hybrid DFT (HSE06) predicts that Ga2AlRhO6 (P21/m) (carriers: electrons) (remark: or more) has a HSE06 electron effective mass along the heaviest direction of 50 m0.
hybrid DFT (HSE06) predicts that Sc2Ga5RhO12 (P-1) (carriers: electrons) (remark: or more) has a HSE06 electron effective mass along the heaviest direction of 50 m0.